Simulation summary

crystal  symmetry  system  functional  remark  result
Ti6TaSiC4  P-6m2  Sc substituting for Ta, 1 in 4  r2SCAN+SOC  -  density of electronic states g(E) within roughly 0.4 eV on either side of the Fermi level 0.425 states/eV per atom
Sc5Si3  No. 193  Ta_Sc (8-fold site), substitution level 1/30  HSE06  -  density of electronic states g(E) within roughly 0.4 eV on either side of the Fermi level 0.432 states/eV per atom
Ru2Al3  No. 139  W_Ru, substitution level 1/10  PBEsol  -  density of electronic states g(E) within roughly 0.4 eV on either side of the Fermi level 0.321 states/eV per atom
W2SiC  No. 25  -  LDA  -  density of electronic states g(E) within roughly 0.4 eV on either side of the Fermi level 0.540 states/eV per atom
Hf2Zr2MoC5  No. 160  neutral V_Hf (site 1 of 2), periodic cell with 30 atoms  PBEsol  -  density of electronic states g(E) within roughly 0.4 eV on either side of the Fermi level 0.404 states/eV per atom
Sc2TiSnN  No. 123  La_Sc, substitution level 1/12  HSE06  -  density of electronic states g(E) within roughly 0.4 eV on either side of the Fermi level 0.621 states/eV per atom
L12 TiPt3  Pm-3m  -  r2SCAN  -  density of electronic states g(E) within roughly 0.4 eV on either side of the Fermi level 0.656 states/eV per atom
Hf2ZrC2  No. 166  Nb_Zr, substitution level 1/7  HSE06  -  density of electronic states g(E) within roughly 0.4 eV on either side of the Fermi level 0.382 states/eV per atom
dicobalt boride  No. 140  Sc_Co, substitution level 1/16  OFR2  -  density of electronic states g(E) within roughly 0.4 eV on either side of the Fermi level 0.837 states/eV per atom; spin polarization ratio near the Fermi energy -47.76 %; total spin magnetic moment of the cell 14.68 μ_B; largest on-site spin moment 1.420 μ_B
RhCo8S8  I4/mmm  N substituting for S (5-fold site), 1 in 16  HSE06  doubtful: this method may have relaxed the cell to another structure than the given one  density of electronic states g(E) within roughly 0.4 eV on either side of the Fermi level 0.263 states/eV per atom
Ta5Nb3C2N2  No. 156  neutral V_Ta (site 3 of 5), periodic cell with 48 atoms  PBEsol  -  density of electronic states g(E) within roughly 0.4 eV on either side of the Fermi level 0.408 states/eV per atom
Y8BTe4S3  R-3m  C substituting for S, 1 in 6  LDA  -  density of electronic states g(E) within roughly 0.4 eV on either side of the Fermi level 0.341 states/eV per atom